{"formula": "S4 Se6 Sn3 Ti2", "sg": "Cm", "case": "two-dimensional structure, 2 monolayers", "xc": "rev-vdW-DF2", "remark": "doubtful", "ionization potential [eV]": 6.00}
{"formula": "Hf1 Pd4 Pt3", "sg": "Immm", "xc": "DFT (r2SCAN)", "cell volume per atom [Å3/atom]": 15.5}